Simulation summary

## MgZnNi$_{3}$O$_{8}$ [R$\bar{3}$m]
HSE06 results
net moment: 0.0 μB/atom

## ZrZn [Pm-3m]
r2SCAN results
bulk modulus: 115 GPa